First-principles data

AlN, Be at the Al position neighboring C at the N position (BeAl–CN), charge -1, spin 1/2, about C3v symmetry, nucleus: Be with 3 N at 1.77 Å, part of the defect, 2.2 Å from the atom with the most spin; HSE06; net p spin on the atom (in its PAW sphere) 0.033 electrons
monoclinic HfO2 in P21/c, Si on Hf's site next to Ti on Hf's site, charge +1, spin 1/2, about C1 symmetry, nucleus: O with 3 Hf at 2.04 to 2.14 Å, 4.8 Å from the atom with the most spin; HSE06 (remark: a lower, rearranged state exists); net p spin on the atom (in its PAW sphere) 0.022 electrons
monoclinic ZrO₂, Al at the Zr position neighboring an O-site vacancy (AlZr–VO), charge +2, spin 1/2, on the O site with 3 Zr at a mean 2.09 Å, about C1 symmetry, nucleus: O with 1 Al at 1.86 Å and 1 Zr at 2.15 Å, with the most spin; HSE06; net p spin on the atom (in its PAW sphere) 0.672 electrons
beta-Ga2O3 in C2/m, Fe on Ga's site next to In on Ga's site, charge 0, spin 5/2, on the Ga site with 6 O at a mean 2.00 Å and the Ga site with 6 O at a mean 2.00 Å, about C1 symmetry, nucleus: O with 3 Ga at 1.86 to 2.09 Å and 1 Fe at 2.07 Å, 2.07 Å from the atom with the most spin; HSE06; net p spin on the atom (in its PAW sphere) 0.067 electrons